Simulation summary

| Crystal | Symmetry | Case | Theory | E<sub>vac</sub> − E<sub>CBM</sub> [eV] |
|---|---|---|---|---|
| Y<sub>2</sub>Zr<sub>2</sub>O<sub>7</sub> (yttrium zirconate) | C2/m, monoclinic | (010) surface plane, film thickness 14.1 Å | r2SCAN+D3(BJ)-ATM | 1.65 |
| InAl<sub>2</sub>B<sub>2</sub>As<sub>5</sub>(11-20) surface | R3m, rhombohedral | film thickness 5.7 Å | HSE06 | 4.09 |